{"formula": "amorphous InGaZnO4 of low density (5.53 g/cm³)", "case": "In atom (bonded to 6 O; 2.62 Å from the defect) at interstitial H (charge +1; as a hydroxyl; nearest metals In at 2.6 Å, Ga at 2.6 Å, In at 3.0 Å, Ga at 3.0 Å and Zn at 3.5 Å)", "xc": "LAK on r2SCAN geometries", "remark": "such values missed their lab check, which had only other elements; a learned potential made the glass; includes a lasting rearrangement of the glass", "C_Q (e²qQ/h) of ¹¹⁵In [MHz]": 186}